First-principles data

Calculations on ScCaC in R3m, rhombohedral with r²SCAN yield an average volume per atom of 22.3 Å³ per atom.

Calculations on Al₂Co₂Ge in P4̄c2, tetragonal with r2SCAN+rVV10 yield an average volume per atom of 12.9 Å³ per atom.